DFT results

With DFT (r2SCAN), we obtain for AlGaTe3 in Cc a harmonic average of the effective mass of holes over crystal directions of 0.754 m_0 and a largest normal-mode wavenumber at the simulation cell's Brillouin-zone center of 349.8 cm⁻¹.
With DFT (r2SCAN), we obtain for MgCd2Zn3Se6 in Pmm2 a harmonic average of the effective mass of holes over crystal directions of 0.362 m_0.
With SCAN+rVV10, we obtain for Al2STe2 in Imm2 a harmonic average of the effective mass of holes over crystal directions of 0.546 m_0.
With DFT (r2SCAN), we obtain for PbNaCsF6 in P312 (remark: doubtful) a harmonic average of the effective mass of holes over crystal directions of 4.090 m_0.
Calculations on Hg3Cd3S4Se2 in P3m1 with TASK yield a harmonic average of the effective mass of holes over crystal directions of 0.303 m_0.
With DFT (PBEsol), we obtain for SnCaSr2Te3Se in Pm a harmonic average of the effective mass of holes over crystal directions of 0.719 m_0, a G_H of 23.39 GPa, a Young's modulus (Voigt–Reuss–Hill average) of 58.83 GPa, a largest normal-mode wavenumber at the simulation cell's Brillouin-zone center of 186.8 cm⁻¹, an energy of mixing ΔE_mix (reference states: Sr2CaSnTe4 and Sr2CaSnSe4, both in space group P2/m) of 11.82 meV/atom and a Poisson's ratio (Voigt–Reuss–Hill average) of 0.258.
With MS0, we obtain for ZrRhP in F-43m a harmonic average of the effective mass of holes over crystal directions of 0.375 m_0.
Calculations on AuNa3Se2 in R-3c with BLYP yield a harmonic average of the effective mass of holes over crystal directions of 1.042 m_0.